Computed values

As2 O2 Se3 Sr2 (C2/m, #12) by HSE06 → calculated energy gap 1.4 eV
BaAg2SiO3Se (Cmm2), +2% biaxial strain in the (100) plane by PBEsol → V/N 18 A^3/atom
Mn5Fe2Ni7 (P4/mmm), +3.6% biaxial strain in the (001) plane by SevenNet-l3i5 (machine-learned potential) → V/N 12 A^3/atom
Ca1 Cu2 Se2 (P-3m1, #164), at the lattice parameters of CaCu₂S₂ by LDA+U → hole eff. mass (directional harmonic avg.) 0.270 mₑ
Cr1 O6 Sr2 Ta1 (I4/m, #87) by PBEsol+U (remark: not the ground state) → max. atomic spin moment ms 2.759 μ_B
Cd2ZnS2Te (P3m1), +1.5% uniaxial strain along [1-100], other dimensions held by HSE06 → calculated energy gap 0.5 eV
Ni1 P1 Rh1 (P4/nmm, #129) by WC (remark: doubtful: it includes the strain energy of another functional's geometry) → formation energy from the elements -0.7 eV atom⁻¹
C₅H₃IN₂O₂ (P1, #1), pressure: 4 GPa by HSE06+D3 → calculated minimum direct band gap 2.259 eV, median photon energy hν for optical transitions 7.559 eV
Ga1 Ni1 Pd2 (P4/mmm, #123) by PBEsol+DMFT (remark: doubtful: differences from other cells or methods may come from unequal k-meshes, smearings or other settings) → largest long-lived d-shell local moment in the paramagnetic state 0.701 μ_B, quasiparticle mass renormalization 4.235
CBr₄ (carbon tetrabromide) (Fdd2, #43) by r²SCAN+D3(BJ) → hole eff. mass (directional harmonic avg.) 2.671 mₑ
Mo1 O8 V3 (P2/m, #10) by PBEsol → formation energy from the elements -2.4 eV atom⁻¹
Al1 Mo2 Ti3 (P4/mmm, #123) by MACE-MPA-0 (machine-learned potential) (remark: without LO-TO splitting) → highest phonon wavenumber at q = 0 (without LO–TO splitting) 280 1/cm
SrI₂ (strontium iodide) (R-3m, #166) by LDA → elastic stiffness coefficient c33 23.09 GPa, elastic stiffness coefficient c44 8.44 GPa, VRH Poisson's ratio 0.316
Cr1 Mo4 Si3 (I4/mcm, #140), +1% equibiaxial strain in (100) by MACE-MPA-0 (machine-learned potential) → E_strain 3.472 meV/atom, mean in-plane stress σ∥ (positive = tensile) 3.974 GPa
Mg2La2Sb2N (I4/mmm) by HSE06 → elastic stiffness coefficient c33 138.3 GPa, elastic stiffness coefficient c44 29.01 GPa, VRH Poisson's ratio 0.232, longitudinal wave velocity of the polycrystalline aggregate 4.556 km s⁻¹, polycrystalline transverse sound velocity 2.691 km s⁻¹, elastic Debye temperature θD 308.0 K
Cu7 In1 O4 (C2/m, #12) by GW (G0W0 from PBEsol) → calculated minimum direct band gap 0.696 eV
Ca2 Re1 Rh3 (R-3m, #166) by PBEsol → formation energy from the elements -0.3 eV atom⁻¹
Li2 Mn1 Se4 Sn1 (I-4, #82) by PET-OMat-S (machine-learned potential) → incompressibility 30 GPa
In1 Ni2 Pd1 Sb1 (P3m1, #156), +3% equibiaxial strain in (0001) by BEEF-vdW → V/N 18 A^3/atom
Fe1 Rh1 Zr2 (Cmmm, #65) by r2SCAN → formation energy from the elements -0.5 eV atom⁻¹
F6 Hg1 Pt1 (R-3, #148), +0.8% strain applied along the [0001] axis by HSE06 → a-axis length 5.275 Å, length of lattice vector c 14.97 Å, theoretical density 7.038 g/cm3, ⟨dNN⟩ 1.986 Å, smallest first-neighbour distance of fluorine 1.939 Å, longest F bond length in the first coordination shell 1.939 Å [observed: unstrained F6 Hg1 Pt1 (LiSbF6 type, R-3): a = 5.132 Å, density = 7.55 g/cm³ (powder)]
F1 Nb2 O7 Sb1 (Cmmm, #65), +3% equibiaxial strain in (001) by r2SCAN → V/N 13 A^3/atom
C₄H₈N₁₀S₈ (P-1, #2) by LDA → effective mass of electrons 1.58 mₑ
ScSbGa2O6 (R3), on the lattice of ScSbIn2O6 by r2SCAN → effective mass of electrons 0.72 mₑ
Li4 Nb4 O7 S1 (Cm, #8), +0.75% equibiaxial strain in (001) by PBEsol → hole eff. mass (directional harmonic avg.) 0.691 mₑ, E_strain 0.920 meV/atom, mean in-plane stress σ∥ (positive = tensile) 2.281 GPa
O6 Pb3 Sc2 (I4/mmm, #139) by SG4 → V/N 15 A^3/atom
C1 Mo1 Si2 Ti1 Y2 (Cm, #8) by MN15-L → calculated energy gap 0.0 eV
AuTaS3 (Cmcm) by PBEsol → calculated energy gap 0.0 eV
Ce4 Cu1 In3 (P4/mmm, #123) by PET-OMat-S (machine-learned potential) → formation energy from the elements -0.3 eV atom⁻¹
Ni1 V1 (P4/mmm, #123) by r2SCAN → a-axis length 2.502 Å, length of lattice vector c 3.710 Å, theoretical density 7.841 g/cm3, ⟨dNN⟩ 2.502 Å, smallest first-neighbour distance of nickel 2.502 Å, longest Ni bond length in the first coordination shell 2.563 Å
In2SiO5 (Pnma) by r2SCAN → formation energy from the elements -2.3 eV atom⁻¹
L12 PtNi₃ (Pm-3m, #221), +2% equibiaxial strain in (111) by PBEsol+DMFT → largest long-lived d-shell local moment in the paramagnetic state 0.331 μ_B, largest instantaneous d-shell magnetic moment 1.057 μ_B, quasiparticle mass renormalization 2.016